r²SCAN run on La4NiSn8 (#25), (0 0 1) surface plane, outermost layer 2 Sn, subsurface La, Sn and Sn finished: work function = 4.74 eV
r²SCAN run on Y2PdAl8 (#123), (0 0 1) surface plane, outermost layer 2 Al, subsurface Pd finished: work function = 3.70 eV
r²SCAN run on LaMgZn (#189), (11-21) surface plane, outermost layer 2 Zn, subsurface 2 La finished: work function = 3.11 eV
r2SCAN+rVV10 run on AgInTeSe (R3m), (0001) surface, ending in Ag over Te finished: work function = 4.19 eV
r²SCAN run on La6Mg23C (#225), (1 0 0) surface plane, outermost layer La4Mg3C, subsurface 4 Mg finished: work function = 2.95 eV
r²SCAN run on Cr5Se8 (#12), (1 0 0) surface plane, outermost layer a half-occupied layer of Cr, subsurface Se finished: work function = 4.71 eV
r²SCAN run on ScNi2 (#227), (1 1 1) surface plane, outermost layer a half-occupied layer of Ni, subsurface Sc finished: work function = 3.40 eV
r²SCAN run on La5Pb3 (P63/mcm), (0001) surface, ending in half a plane of La over La3Pb3 finished: work function = 2.66 eV
r²SCAN run on θ-TaN, (10-11) surface plane, outermost layer Ta, subsurface N finished: work function = 4.11 eV [measured: TaN (phase not stated): work function 4.3 eV (film, approximate, gate metal)]
r²SCAN run on CoNi7 (P-6m2), (10-11) surface, ending in 2 Ni over 2 Ni and CoNi finished: work function = 4.53 eV
r²SCAN run on Mn5Si (Cmmm), (110) surface, ending in Mn over Mn and Si finished: work function = 3.65 eV
r²SCAN run on Co4Si (I4/m), (101) surface, ending in Co over Si finished: work function = 4.16 eV
r²SCAN run on Pd5B2 (#15), (1 1 0) surface plane, outermost layer a half-occupied layer of Pd, subsurface PdB finished: work function = 4.57 eV
r²SCAN run on PtGaO2 (#166), (10-11) surface plane, outermost layer a half-occupied layer of Pt, subsurface O finished: work function = 5.80 eV
r²SCAN run on BaNi2Si (Pmmn), (010) surface, ending in Ni over BaSi finished: work function = 3.20 eV
r²SCAN run on Li2Ca (#227), (1 0 0) surface plane, outermost layer 2 Li, subsurface Ca finished: work function = 2.97 eV
r²SCAN run on BaCu6As2 (#123), (1 0 0) surface plane, outermost layer Cu3As2, subsurface BaCu3 finished: work function = 5.26 eV
r²SCAN run on Sc2Mg2Ag2AuZn (#115), (1 0 0) surface plane, outermost layer ScMgAgZn, subsurface ScMgAgAu finished: work function = 3.85 eV
r²SCAN run on CrP (#62), (0 0 1) surface plane, outermost layer P, subsurface Cr finished: work function = 5.35 eV
r²SCAN run on LaNi4Sn (Cmmm), (001) surface, ending in LaNi2 over Ni2Sn finished: work function = 3.15 eV
r²SCAN run on FeNi3 (P63/mmc), (10-10) surface, ending in FeNi over 2 Ni finished: work function = 4.58 eV
r²SCAN run on Ca2PdAuAl4 (#38), (1 0 0) surface plane, outermost layer a half-occupied layer of Al, subsurface CaAu finished: work function = 3.67 eV
r²SCAN run on Zr5Mo (#12), (1 0 0) surface plane, outermost layer Zr, subsurface Zr and ZrMo finished: work function = 3.17 eV
r²SCAN run on Mg4RhPd (#123), (1 0 0) surface plane, outermost layer Mg2Rh, subsurface Mg2Pd finished: work function = 3.63 eV